Computed values

Task: estimate the SOGGA result for the (001) surface of NaMoF6 in Fm-3m (4.2 Å film).
Answer: highest spin magnetic moment among all atomic sites 0.818 μB

Q: What does DFT-LDA give for a Li-for-Sc substitution in wolframite-type scandium tantalate (1 in every 4 substituted)?
A: The highest spin magnetic moment among all atomic sites is 0.636 μB.

Q: What does HSE06 hybrid DFT give for a Fe-for-Ir substitution in Ir-Co compound Ir₂Co₃ in I4/mmm (1 in every 10 substituted)?
A: The highest spin magnetic moment among all atomic sites is 3.477 μB.

Q: What does HSE06 hybrid DFT give for CoUPbBaO₆ in F-43m?
A: The highest spin magnetic moment among all atomic sites is 2.632 μB.